First-principles data

(-111)-oriented monoclinic HfO<sub>2</sub> after surface hydroxylation (2.3 × 10¹⁴ terminal and 2.3 × 10¹⁴ bridging OH groups/cm²), Ge atom (bonded to 4 Cl, and to 2 O of the surface) of intact adsorbed GeCl4, at a coverage of 0.76/nm²; PBEsol ΔSCF on r2SCAN+rVV10 geometries (remark: not checked against measurements; a 3p hole stands in for the 3d one; at best metastable, as a reacted form is lower); Ge 3d5/2 chemical shift referenced to the germanium atom bonded to 4 Cl in the free GeCl<sub>4</sub> molecule -2.59 eV